First-principles data

Q: What does r2SCAN+rVV10 on r2SCAN geometries give for one impact of a neutral 50 eV Ar atom on reconstructed bare β-Si<sub>3</sub>N<sub>4</sub>(0001) (impact at θ<sub>i</sub> = 55°, aimed 0.82 Å off N lying 0.5 Å below the top and 1.53 Å off Si lying 1.9 Å below the top, slab held at 0 K, at the moment of strongest force on the projectile) (remark: not checked against measurements; one trajectory, not a mean)?
A: The potential energy referenced to the undisturbed surface and a distant projectile is 26.43 eV.

Task: estimate the PBEsol on r2SCAN geometries result for one impact of a neutral 25 eV Kr atom on clean m-HfO<sub>2</sub>(-111) (θ = 0°, aim point 0.1 Å from the topmost Hf atom, impact parameters 1.69 Å to O at the top and 0.10 Å to Hf at 0.9 Å below the top, T = 0 K, at peak force on the projectile) (remark: not checked against measurements; one trajectory, not a mean).
Answer: potential energy referenced to the undisturbed surface and a distant projectile 17.37 eV